Simulation summary

* YAcO2S (P4mm): r²SCAN mean electron effective mass 0.93 electron masses
* CrNb2O6 (C2/m): r²SCAN+U electrons per atom (filled shells, Cr 3d) 4.3, band centre from the valence band top (filled shells, Cr 3d) -1.69 eV, electrons per atom (filled shells, Nb 4d) 2.6, band centre from the valence band top (filled shells, Nb 4d) -6.01 eV, electrons per atom (filled shells, O 2p) 4.9, band centre from the valence band top (filled shells, O 2p) -4.82 eV
* Sc4MgRhIr2 (R-3m): r²SCAN interband ε2 (0.5 eV) 23, interband ε2 (0.75 eV) 25, interband ε2 (1 eV) 47, interband ε2 (1.25 eV) 43, interband ε2 (1.5 eV) 27, interband ε2 (2 eV) 16
* Cs3La2NpSe6 (C2/m): r²SCAN+rVV10 distance to the next valence band of its spin 0.00 eV
* C5H5NOS (Pna21): r²SCAN+rVV10 electrons per atom (filled shells, C 2p) 2.7, band centre from the valence band top (filled shells, C 2p) -4.82 eV, electrons per atom (filled shells, H 1s) 0.7, band centre from the valence band top (filled shells, H 1s) -5.10 eV, electrons per atom (filled shells, O 2p) 4.6, band centre from the valence band top (filled shells, O 2p) -3.05 eV
* C8H8Cu2N8 (P21/c): r²SCAN+rVV10 electron mass (at 4° from the normal to the bc plane) 1.3 m_e, electron mass (along b) 1.8 m_e, electron mass (at 4° from c) 5.7 m_e
* TaVRuAl (F-43m): r²SCAN permittivity at 633 nm (ε1) 23, permittivity at 633 nm (ε2) 27
* FeCoPt2 (I4/mmm): r²SCAN permittivity at 633 nm (ε1) 0.83, permittivity at 633 nm (ε2) 32
* Ti2Ta8Ru (C2/m): r²SCAN states at the Fermi level per eV per atom of its element (Ti 3d) 1.56, states at the Fermi level per eV per atom of its element (Ta 5d) 0.94, states at the Fermi level per eV per atom of its element (Ru 4d) 0.29
* K2Pa2Se5 (Cmce): r²SCAN+rVV10 electrons per atom (filled shells, K 3p) 6.0, band centre from the valence band top (filled shells, K 3p) -14.82 eV, electrons per atom (filled shells, Pa 6d) 2.5, electrons per atom (filled shells, Pa 5f) 1.8, band centre from the valence band top (filled shells, Pa 5f) -1.61 eV, electrons per atom (filled shells, Se 4p) 4.5
* YSc2InC (P4/mmm): r²SCAN plasma frequency 0.73 eV, rms Fermi velocity 2.38 ×10⁵ m/s, resistivity times mean free path 234 ×10⁻¹⁶ Ω m², lowest plasma frequency 0.51 eV, highest plasma frequency 0.82 eV, resistivity times mean free path along best axis 187 ×10⁻¹⁶ Ω m²
* LaMg4 (Immm): r²SCAN permittivity at 633 nm (ε1) -18, permittivity at 633 nm (ε2) 18